Calculated properties

We ran harmonic transition-state theory on RPBE//rev-vdW-DF2 on the reaction RuCp2* → Ru(Cp)* + (Cp)* on Ru(0001) precovered with 3.8 NH per nm² (1.59 nm² cell) (remark: the saddle is mainly another motion than the bond's breaking; may be too fast, as any rise to the separated fragments isn't counted) and found that its log10 of the reaction probability per collision from the gas (300 °C, if the layer doesn't block it) is -25.8.

When the reaction Mo((CH3)3CN)2(N(CH3)2)2* → Mo((CH3)3CN)2(CH3NCH2)(N(CH3)2)* + H* on Mo(110) precovered with 11.4 Si per nm² (slab cell with a surface area of 1.75 nm²) is calculated with harmonic transition-state theory on rev-vdW-DF2 (remark: this method missed its lab check on clean surfaces' barriers; the barrier may be too high, as the path starts above the reactants' lowest state; may be too fast, as any rise to the separated fragments isn't counted), the log10 of the reaction probability per collision from the gas (300 °C) is 0.0.